With HSE06//r2SCAN+rVV10, we obtain for the removal of one surface atom as SiBr2(g) on initially clean Si(111)-(2×2) adatom–rest-atom surface after adsorption of 7.8 Br atoms per nm² (surface unit cell of 1.53 nm²) (remark: not checked against measurements; a rebuilt layer, which a real surface needn't reach; an upper bound) a removal energy of the most easily removed site found, with surface species providing any ligands of 3.25 eV.